Computed values

* Pd2CoCuIn8 (P422): revPBE density of electronic states g(E) within roughly 0.4 eV on either side of the Fermi level 0.558 states/eV per atom, VRH shear modulus G 22.14 GPa, E_VRH 59.60 GPa, max. Γ phonon freq. (computed cell) 196.4 1/cm, ν_H 0.346, polycrystalline P-wave velocity 3.388 km/s
* B2 NiAl (Pm-3m): PBEsol density of electronic states g(E) within roughly 0.4 eV on either side of the Fermi level 0.440 states/eV per atom
* TaMoN2 (P-3m1): PBE density of electronic states g(E) within roughly 0.4 eV on either side of the Fermi level 0.391 states/eV per atom
* Ru3IrNi2Al6 (P4mm), substitutional Cu on the Ni site (site 2 of 2), 1 in 4: PBE (remark: doubtful: the average over energy may be far from the value at the Fermi level itself, and can even change the other way) density of electronic states g(E) within roughly 0.4 eV on either side of the Fermi level 0.359 states/eV per atom
* C15 ScAl2, neutral Al-on-Sc antisite, 24-atom cell: PBEsol density of electronic states g(E) within roughly 0.4 eV on either side of the Fermi level 0.517 states/eV per atom
* CoAl (P213): r2SCAN density of electronic states g(E) within roughly 0.4 eV on either side of the Fermi level 0.762 states/eV per atom
* TiMoS2Te2 (P3m1), substitutional Bi on the Ti site, 1 in 4: rev-vdW-DF2 density of electronic states g(E) within roughly 0.4 eV on either side of the Fermi level 0.383 states/eV per atom
* ordered Ta1.5Nb1.5RuC2 (P-3m1), substitutional Ge on the Ru site, 25% Ge: PBE+SOC density of electronic states g(E) within roughly 0.4 eV on either side of the Fermi level 0.534 states/eV per atom
* NiPt3GeSi3 (Pm): revTPSS density of electronic states g(E) within roughly 0.4 eV on either side of the Fermi level 0.297 states/eV per atom
* MgSc2Ga2 (P4/mbm), substitutional Cd on the Ga site, 25% Cd: PW91 density of electronic states g(E) within roughly 0.4 eV on either side of the Fermi level 0.762 states/eV per atom
* PtTe (R-3m), P substituting for Te, under +1% of biaxial strain in the (0001) plane, 12.5% P: optB88-vdW density of electronic states g(E) within roughly 0.4 eV on either side of the Fermi level 0.463 states/eV per atom
* Ti3AlC2 MAX phase: PBEsol density of electronic states g(E) within roughly 0.4 eV on either side of the Fermi level 0.329 states/eV per atom
* MnZnS2 (P4/mmm), substitutional Fe on the Mn site, 1 in 8: r2SCAN density of electronic states g(E) within roughly 0.4 eV on either side of the Fermi level 0.251 states/eV per atom, degree of spin polarisation around E_F -5.04 %, total spin moment per cell 35.56 Bohr magnetons, maximum atom-resolved spin moment 4.102 Bohr magnetons
* VWCrN3 (P3m1), substitutional C on the N site (next to 3 Cr and 3 W), 8.33% C: LDA density of electronic states g(E) within roughly 0.4 eV on either side of the Fermi level 0.579 states/eV per atom
* Pt8In2As (P4/mmm), Ga substituting for In, 1 in 8: r2SCAN density of electronic states g(E) within roughly 0.4 eV on either side of the Fermi level 0.441 states/eV per atom
* MoReS4, substitutional Bi on the Re site in a sheet, under +1.6% of biaxial strain in its plane, 25% Bi: r2SCAN density of electronic states g(E) within roughly 0.4 eV on either side of the Fermi level 0.150 states/eV per atom